formula & system & functional & remark & migration barrier of the Mo interstitial or interstitialcy (along [-101]) [eV] & migration barrier of the Mo interstitial or interstitialcy (along [1-21]) [eV] \\
\hline
Mo diffusion along the coincidence interface of Rh(111) with O-terminated α-quartz SiO2(0001) & matched at 13:4 surface cells, rotated by 13.9°, SiO2 strained by -1.5% and -1.5% & DFT (PBEsol) & the same calculation in r2SCAN missed its lab check; an idealized interface; metastable, as the host can rebuild around the defect; not relaxed in its magnetic state & 1.86 & 1.86 \\